Calculated properties

Crystal & Symmetry & System & Functional & Remark & Result \\
\hline
α-quartz silicon(IV) oxide & P3221 & As_Si-P_Si, charge +1, spin 1/2, about C1 symmetry, nucleus: P with 4 O at 1.52 to 1.54 Å, part of the defect, 3.14 Å from the atom with the most spin & DFT-HSE06 & this charge is never the stable one & local spin population from Voronoi analysis 0.007 electrons; local p-channel spin population (PAW-sphere projection) 0.002 electrons; atomic d spin population ρd (PAW sphere) 0.007 electrons \\
a-InGaZnO4 (low density, 5.24 g/cc) & - & O atom (bonded to 1 In, 1 Ga and 1 Zn; 3.92 Å from the defect) at an O vacancy holding one H (charge +1; as H on metal; the missing O was bonded to 1 Ga and 2 Zn; nearest metals Ga at 1.6 Å, Zn at 2.0 Å, Zn at 2.1 Å, Zn at 3.4 Å and Ga at 3.6 Å) & DFT-r2SCAN & not checked against measurements; a learned potential made the glass; without the cell's charged background, about 0.2 eV higher per unit of positive charge; with the core hole its sign may differ & O 1s BE shift (initial state only) vs. mean O BE of the defect-free film -0.43 eV; O 1s binding energy shift in the initial-state approximation, relative to the same atom without the defect -0.27 eV \\